Computed values

crystal, case, functional, remark, ECN of cation layer 1 from the P+ surface, ECN of cation layer 2 from the P+ surface, ECN of cation layer 3 from the P+ surface, ECN of cation layer 4 from the P+ surface, ECN of cation layer 5 from the P+ surface, ECN of cation layer 6 from the P+ surface
a free-standing (001) film of 6 cation layers cut from polar orthorhombic (Pca21) HfO2, "polar axis c, with 1 HCl taken up on each face per 26 Å² cell, faces named by its polarization as cut", r2SCAN+rVV10, "not checked against measurements; the film left that phase as it relaxed, and what it became depends on the search", 6.1, 6.6, 6.7, 6.7, 6.7, 5.5